Simulation summary

Ru (Fm-3m), Ta on Ru's site at the intrinsic stacking fault on (111) by r2SCAN (VASP) (remark: not checked against measurements) -> segregation energy (on the site nearest the fault plane, negative if bound) 0.213 eV, segregation energy (on the lowest site near the fault, negative if bound) -0.047 eV